DFT results

LAK with a full core hole on r2SCAN geometries predicts that an O atom (neighbours In at 2.09 Å (which has 5 O), In at 2.14 Å (5 O), In at 2.22 Å (5 O), In at 2.32 Å (5 O); 2.66 Å from the defect) at an O vacancy (charge +2; the missing O was bonded to 3 In; nearest metals In at 2.3 Å, In at 2.5 Å, In at 2.7 Å, Ga at 3.2 Å and Ga at 3.6 Å) in InGaZnO4 (amorphous, low density, 4.75 g/cm³) (broadened by 1 eV, energy scale aligned to the experimental peak of ZnO) (remark: not checked against measurements; a learned potential made the glass) has an O K-edge XANES peak height (absolute cross section, peak 1 of 2) of 1.10 Mb and an O K-edge XAS peak cross-section (peak 2 of 2) of 0.62 Mb.
r2SCAN with a full core hole predicts that an O atom (neighbours In at 2.05 Å (which has 4 O), Zn at 2.12 Å (4 O), Zn at 2.14 Å (5 O), Zn at 2.19 Å (5 O); 2.74 Å from the defect) at an O vacancy (charge 0; the missing O was bonded to 1 In and 3 Zn; nearest metals In at 1.7 Å, Zn at 1.8 Å, Zn at 1.9 Å, Zn at 2.3 Å and Zn at 3.4 Å) in amorphous In-Zn oxide (In:Zn = 1:3) (1 eV broadening, energy scale calibrated to ZnO's measured peak) (remark: not checked against measurements; a learned potential made the glass) has an O K-edge XANES peak height (absolute cross section, peak 1 of 4) of 0.86 Mb, an O K-edge XAS peak cross-section (peak 2 of 4) of 0.86 Mb, an O K-edge XANES peak cross-section (peak 3 of 4) of 0.77 Mb and a peak absorption cross section σ_peak at the oxygen K edge (4th peak out of 4) of 0.34 Mb.
LAK with a full core hole on r2SCAN geometries predicts that an O atom (neighbours Ga at 1.83 Å (which has 4 O), Zn at 1.96 Å (4 O), In at 2.24 Å (6 O)) in amorphous 1:3:6 indium-gallium-zinc oxide (quenched configuration 4, free of defects, after an energy-lowering rearrangement, broadening width 1 eV, measured ZnO peak used as the energy calibration standard) (remark: not checked against measurements; a learned potential made the glass) has an O K-edge XANES peak height (absolute cross section, peak 1 of 3) of 1.08 Mb, an O K-edge XAS peak cross-section (peak 2 of 3) of 0.47 Mb and an O K-edge XANES peak cross-section (peak 3 of 3) of 0.52 Mb.